DFT results

[SG4] Sc4Cu5Ag [Amm2]: calculated bandgap = 0.0 eV
[HSE06 hybrid DFT] ordered Mg0.4Zn0.6S0.8Se0.2 [Cm, No. 8]: heat of formation = -1.2 eV per atom
[r2SCAN meta-GGA] HfV2Ga4 [I4/mmm], neutral V-on-Hf antisite, 28-atom cell, from the pure elements (remark: doubtful): formation energy = 1.3 eV
[BLYP] WPd12 [Im-3], (001) surface, 7.3 Å film: density of states within about 0.2 eV of the Fermi energy = 1.064 states/eV per atom
[HSE06 hybrid DFT] MnFe3 [P63/mmc]: calculated bandgap = 0.0 eV
[PET-MAD-S 1.6 (machine-learned potential)] Ca2LaIr [Pnma]: incompressibility = 33 GPa
[r²SCAN+D3(BJ)-ATM] ordered Mg0.375Cd0.5Zn0.125O [Pmm2, No. 25], V_O (q = 0) center (next to 1 Cd and 5 Mg), 32-atom cell, chemical potentials of the pure elements (remark: doubtful: it includes the strain energy of another functional's geometry): formation energy = 5.2 eV
[r²SCAN+rVV10] NbRu2RhAl2 [P4mm, No. 99], Ni_Ru center (8-fold site), site fraction 1/8: density of states within about 0.4 eV of the Fermi energy = 0.443 states/eV per atom
[HSE06 hybrid DFT] Y4Pd3Ge [Pmm2, No. 25], H_i (q = 0) center, 32-atom cell, chemical potentials of the pure elements (remark: doubtful: it includes the strain energy of another functional's geometry): formation energy = -0.6 eV
[N12] RuFeP4 [P2/m], (110) surface, 9.7 Å film: work function Φ = 4.7 eV
[revTPSS] Ti2Mo5CrN8 [P3m1, No. 156]: density of states within about 0.4 eV of the Fermi energy = 0.518 states/eV per atom, spin polarization near the Fermi level = 7.05 %, highest spin moment of any atom = 0.545 Bohr magnetons
[r²SCAN+D3(BJ)] HfTaSe3Te [P3m1, No. 156], Sb_Te center, site fraction 1/4 (remark: doubtful): substitutional energy = 0.9 eV
[vdW-DF2] (10-11) Pd2Ni3 surface [R-3m, No. 166], 4.5 Å thick film: net magnetic moment μ = 0.5 μ_B/atom
[r2SCAN meta-GGA] namansilite (NaMnSi2O6), (110) surface, 12.6 Å thick film: net magnetic moment μ = 0.4 μ_B/atom
[PET-OMAD-S (machine-learned potential)] (010) TlHClBr surface [Cm, No. 8], 12.5 Å thick film: specific surface energy = 0.1 J m-2
[r2SCAN meta-GGA] Co2Pt2NiAl, (010) surface slab, roughly 7 angstroms thick, using the ordered phase's crystallographic axes: calculated bandgap = 0.0 eV
[DFT (PBEsol)] Fe3PtNi4 [P-1]: mean atomic volume = 11 Å^3/atom
[MS0] InPb2I5 [Fmmm], neutral Pb vacancy (site 2 of 2), 32-atom cell, from the pure elements (remark: doubtful: it includes the strain energy of another functional's geometry): formation energy = 2.4 eV
[HSE12s] (100) Ni6SnTe2 surface [I4mm, No. 107], 3.7 Å thick film (remark: doubtful: it includes the strain energy of another functional's geometry): specific surface energy = 1.2 J m-2
[DFT-LDA] PbRu2ZrO6 [R3], neutral Pb vacancy, 40-atom cell: density of states within about 0.4 eV of the Fermi energy = 0.728 states/eV per atom, spin polarization near the Fermi level = -3.62 %, M_tot per cell = 1.585 Bohr magnetons, highest spin moment of any atom = 0.200 Bohr magnetons
[HSE06 hybrid DFT] CuGePS [R3m, No. 160]: calculated smallest valence-to-conduction band gap at the same k-point = 0.691 eV
[rev-vdW-DF2] PbClI [P3m1, No. 156], ultrathin sheet, 4-layer stack (remark: doubtful): CBM depth below vacuum = 4.0 eV
[r2SCAN meta-GGA] (11-20) LaPdP surface [P6_3/mmc, No. 194], 8.5 Å thick film: specific surface energy = 1.3 J m-2
[DFT (PBEsol)] (100) DyRh2Si2 surface [I4/mmm, No. 139], 4.0 Å thick film: highest spin moment of any atom = 4.594 Bohr magnetons
[SCAN] ordered Mg0.5Zn0.5O [P3m1, No. 156]: calculated largest gap near EF = 2.246 eV, calculated HOMO-LUMO gap = 2.246 eV; vs experiment: Mg0.5Zn0.5O (alloy): band gap 4.5 eV (film)
[DFT (PBEsol)] (100) WRh2Cu surface [I4/mmm, No. 139], 7.7 Å thick film: work function Φ = 4.9 eV
[r2SCAN meta-GGA] CoPdHf3Si4 [Cm, No. 8]: density of states within about 0.4 eV of the Fermi energy = 0.444 states/eV per atom, enthalpy of mixing ΔH_mix from the C2/m end members Co2Hf3Si4 and Pd2Hf3Si4 = 20.61 meV atom⁻¹
[HSE06 hybrid DFT] ilmenite CdSnO3 [R-3, No. 148], H_O center, site fraction 1/24: calculated largest gap near EF = 2.891 eV, calculated HOMO-LUMO gap = 0.000 eV; vs experiment: undoped CdSnO3 (ilmenite, R-3): band gap 3.07 eV
[DFT (PBEsol)] Zr2Ta3Si4 [P2_1/c, No. 14]: elastic Debye temperature θD = 465.5 K
[DFT (PBEsol)] LiCaAs [P4/nmm], neutral Ca-on-Li antisite, 24-atom cell: avg. 1NN radial relaxation around the defect (+ outward, − inward) = 0.096 Å, displacement d_max of the most displaced host atom = 0.115 Å
[HSE06 hybrid DFT] (100) MnNiP surface [P4/nmm, No. 129], 8.4 Å thick film: work function Φ = 4.6 eV
[r2SCAN meta-GGA] FrBrCl3 [P1, No. 1]: a = 5.596 Å, b-axis lattice constant = 7.405 Å, lattice parameter c = 9.540 Å